Simulation summary

ZnFeF4 in Cmmm was studied in r²SCAN+U, where its elastic constant C44 equals 27.8 GPa, its elastic constant C55 equals 43.0 GPa and its elastic constant C66 equals 14.1 GPa.

Within r²SCAN+rVV10, Ge3As2P in C2/m, monoclinic is found to have an elastic constant C44 of 24.3 GPa, an elastic constant C55 of 23.1 GPa, an elastic constant C66 of 36.4 GPa, an elastic constant C15 of 18.6 GPa, an elastic constant C25 of 9.7 GPa and an elastic constant C35 of 19.9 GPa.

Ga2InN3 in Cc, monoclinic was studied in r²SCAN, where its elastic constant C11 equals 322 GPa, its elastic constant C12 equals 118 GPa, its elastic constant C13 equals 86.4 GPa, its elastic constant C22 equals 323 GPa, its elastic constant C23 equals 89.8 GPa and its elastic constant C33 equals 338 GPa.

GaPdNi3La in P2/m, monoclinic was studied in r²SCAN, where its elastic constant C46 equals 16.5 GPa.

In2Sr3F12 in P4/mbm, tetragonal was studied in r²SCAN, where its elastic constant C11 equals 114 GPa, its elastic constant C12 equals 45.0 GPa, its elastic constant C13 equals 51.7 GPa, its elastic constant C33 equals 148 GPa, its elastic constant C44 equals 11.0 GPa and its elastic constant C66 equals 34.8 GPa.

AgBO2 in C2/m was studied in r²SCAN (remark: elastically unstable), where its elastic constant C44 equals 6.1 GPa, its elastic constant C55 equals 56.0 GPa, its elastic constant C66 equals 4.4 GPa, its elastic constant C15 equals 34.9 GPa, its elastic constant C25 equals 11.1 GPa and its elastic constant C35 equals 60.6 GPa.

Sc4Bi2AsP in P2/m was studied in r²SCAN, where its elastic constant C11 equals 130 GPa, its elastic constant C12 equals 45.0 GPa, its elastic constant C13 equals 58.3 GPa, its elastic constant C22 equals 130 GPa, its elastic constant C23 equals 59.1 GPa and its elastic constant C33 equals 126 GPa.

Ba3SrCa2S6 in C2/m was studied in r²SCAN+rVV10, where its elastic constant C44 equals 40.8 GPa, its elastic constant C55 equals 40.9 GPa, its elastic constant C66 equals 30.2 GPa, its elastic constant C15 equals -11.5 GPa, its elastic constant C25 equals 11.5 GPa and its elastic constant C35 equals 0.0 GPa.

W4Ti in C2/m, monoclinic was studied in r²SCAN, where its elastic constant C46 equals -12.1 GPa.

AlCo4Ti3 in P4/mmm, tetragonal was studied in r²SCAN, where its elastic constant C11 equals 309 GPa, its elastic constant C12 equals 92.5 GPa, its elastic constant C13 equals 108 GPa, its elastic constant C33 equals 284 GPa, its elastic constant C44 equals 111 GPa and its elastic constant C66 equals 90.5 GPa.

BaSb in P-62m, hexagonal was studied in r²SCAN+rVV10, where its elastic constant C11 equals 50.3 GPa, its elastic constant C12 equals 26.5 GPa, its elastic constant C13 equals 21.3 GPa, its elastic constant C33 equals 45.1 GPa and its elastic constant C44 equals 21.1 GPa.

Within r²SCAN, RuMn3Y2Si4 in P-4m2, tetragonal is found to have an elastic constant C11 of 209 GPa, an elastic constant C12 of 69.8 GPa, an elastic constant C13 of 68.4 GPa, an elastic constant C33 of 215 GPa, an elastic constant C44 of 88.6 GPa and an elastic constant C66 of 87.5 GPa.

Mn2P5O16 in P2/c, monoclinic was studied in r²SCAN+U, where its elastic constant C11 equals 119 GPa, its elastic constant C12 equals 24.1 GPa, its elastic constant C13 equals 12.1 GPa, its elastic constant C22 equals 114 GPa, its elastic constant C23 equals 16.0 GPa and its elastic constant C33 equals 108 GPa.

Within r²SCAN, Ag3GeS4 in I-42m, tetragonal is found to have an elastic constant C11 of 72.0 GPa, an elastic constant C12 of 60.4 GPa, an elastic constant C13 of 55.7 GPa, an elastic constant C33 of 76.0 GPa, an elastic constant C44 of 18.5 GPa and an elastic constant C66 of 23.1 GPa.

Within r²SCAN, Zn11AuZr in C2/m, monoclinic is found to have an elastic constant C46 of 2.2 GPa.

Within r²SCAN, Y2ScAg3 in P4/mmm is found to have an elastic constant C11 of 107 GPa, an elastic constant C12 of 61.5 GPa, an elastic constant C13 of 61.5 GPa, an elastic constant C33 of 113 GPa, an elastic constant C44 of 35.7 GPa and an elastic constant C66 of 37.3 GPa.